## reaction Ni(Cp)* → Ni* + (Cp)* on Al/Ni-terminated NiAl(110)
rev-vdW-DF2 results
Ni-C bond length in the transition state (breaking bond): 2.98 Å
rigid-slab imaginary frequency at the first-order saddle point, given as a positive number: 80 cm⁻¹
net charge on the adsorbate at the saddle point (Bader partitioning): -1.16 e
ZPE correction to the forward barrier: -0.08 eV